Computed values

Compound; Space group; Theory; Remark; Heat of formation [eV/atom]; observed
AsS (arsenic monosulfide); F-43m; SCAN+rVV10; -; 0.50; AsS (α, realgar, P21/c): formation enthalpy -31.8 kJ/mol (298.15 K)
Li2S3Si; Cmc21; PBEsol; -; -1.08; -
N5Sc4Y; I4/m; LDA; doubtful: it includes the strain energy of another functional's geometry; -2.24; -
CSc4; Cmce; TM; -; -0.22; -